DFT results

crystal & space group & functional & result \\
\hline
Ti$_4$ON$_4$(001) surface & No. 63 & r²SCAN & surface formation energy 1.10 J/m^2 \\
Mg4Ni2TcO8 & Pmmn & r²SCAN+U & D$_{calc}$ 4.85 g/cm³; energy relative to competing phases 44 meV atom⁻¹ \\